According to r2SCAN+rVV10, the short-circuited TiB₂/wz-Ga₀.₆₇Sc₀.₃₃N/TiB₂ heterostructure (B-terminated electrodes, all layers (0001)-oriented) (8 cation planes thick, ordered alloy with zigzag chains of the rarer cation, AlB2-type TiB2 strained to fit the film, single domain, at the interface that the polarization points toward) (remark: not checked against measurements; the electrode is strained by up to 5.3%; an electrode reconstructed; an interface reacted) has an areal density of Ga(film)–B(electrode) contacts of 7.0 per nm², a shortest contact distance between film Ga and electrode B atoms of 2.27 Å, an interatomic distance averaged over Ga(film)···B(electrode) contacts of 2.27 Å, an areal density of Sc(film)–B(electrode) contacts of 21.1 per nm², a shortest contact distance between film Sc and electrode B atoms of 2.64 Å and an interatomic distance averaged over Sc(film)···B(electrode) contacts of 2.65 Å.